{"formula": "ZnSe", "sg": "P63mc", "case": "on the lattice of ZnS", "xc": "PBE", "elastic constant C33 [GPa]": 171.6, "elastic constant C44 [GPa]": 18.70}